Calculated properties

RhSi (Pnma, No. 62), In-on-Rh substitution (In_Rh)
functional: DFT (r2SCAN)
q_Bader(In): 0.57 e
magnetic moment on the In atom: 0 μ_B
V_rel: 10.4 Å³
shortest In-Si interatomic distance: 2.58 angstrom
shortest In-Rh interatomic distance: 2.76 angstrom

bixbyite In2O3, C–Mo complex (C_O–Mo_In), In site (6 × O, 2.13–2.23 Å), q = +1
functional: DFT (r2SCAN)
mean Bader charge on 2 In atoms at 3.9 Å from the defect centre: 1.93 e
Bader charge on a single O atom at 4.8 Å from the defect centre: -1.27 e

HfC (Fm-3m, No. 225), vacancy-assisted In migration, C-site substitutional–vacancy pair, vacancy also on the C site
functional: DFT (r2SCAN)
Bader charge on In at the saddle point: -0.37 e
μ(In) at the transition state: 0 μ_B
saddle-point relaxation volume: 24.5 Å³
d_min(In-C) at the TS: 2.23 angstrom
d_min(In-Hf) at the TS: 2.58 angstrom

Nb4N3 (I4/mmm, No. 139), In in an interstitial position (In_i)
functional: DFT (r2SCAN)
q_Bader(In): -0.51 e
magnetic moment on the In atom: 0 μ_B
V_rel: 20.4 Å³
shortest In-Nb interatomic distance: 2.49 angstrom
shortest In-N interatomic distance: 3.04 angstrom

InP, Se–H complex (Se_P–H_i), charge state 0
functional: DFT (r2SCAN)
Bader charge on a single In atom at 0.6 Å from the defect centre: 0.87 e
mean Bader charge on 3 P atoms at 2.6 Å from the defect centre: -0.82 e
mean Bader charge on 3 In atoms at 4.1 Å from the defect centre: 0.87 e
mean Bader charge on 3 In atoms at 4.3 Å from the defect centre: 0.85 e
mean Bader charge on 3 P atoms at 4.9 Å from the defect centre: -0.81 e
Bader charge on a single P atom at 5.0 Å from the defect centre: -0.82 e

RuSi (Pm-3m, No. 221), vacancy-assisted In migration, Si-site substitutional–vacancy pair, vacancy also on the Si site
functional: DFT (r2SCAN)
Q_Bader(In), lowest-energy state: 0.71 e
magnetic moment of the indium atom in the minimum-energy configuration: 0 μ_B
relaxation volume in the lowest-energy state: 2.2 Å³
closest In-Ru contact in the lowest-energy structure: 2.60 angstrom
closest In-Si contact in the lowest-energy structure: 2.93 angstrom

clean Pt(111) surface, In atom (in C2H6In; bonded to 2 C, and to 3 Pt of the surface) of the adsorbed product of the step InMe3 → InMe2* + Me*, coverage 0.94 × 10¹⁴ cm⁻²
functional: r2SCAN on r2SCAN+rVV10 geometries
remark: the program warned about the relaxation's electronic state; the product may have lower forms
Bader charge on In in the ground state: 1.13 e
final-state partial charge on In from Bader analysis, including the charge of the core hole: 1.36 e
extra electrons in the adsorbate's Bader volumes with the core hole relative to the ground state (overestimate of charge transfer): 0.72

(110) surface of tungsten with a 2×1 superstructure of oxygen in threefold hollows at half-monolayer coverage, In atom (in C2H6In; bonded to 2 C, and to 3 W of the surface) of the adsorbed product of the step InMe3 → InMe2* + Me*, coverage 0.88 × 10¹⁴ cm⁻²
functional: r2SCAN on r2SCAN+rVV10 geometries
remark: the product may have lower forms
Bader charge on In in the ground state: 0.90 e
final-state partial charge on In from Bader analysis, including the charge of the core hole: 0.99 e
extra electrons in the adsorbate's Bader volumes with the core hole relative to the ground state (overestimate of charge transfer): 0.85